{"compound": "fluorine-passivated Si(100)-2×1 surface with one fluorine atom on each dimer atom", "system": "etch step (*Si)2(*SiF)CF + HF(g) → (*Si)2CHF + *SiF2 (HF breaking the C-Si dimer bond; C in place of the reacting Si atom), cell area 1.18 nm²", "method": "r²SCAN+rVV10", "vibrational zero-point correction to ΔE_ads of the unreacted molecule [eV]": 0.07, "ΔZPE of reaction, from isolated reactants to product [eV]": 0.13}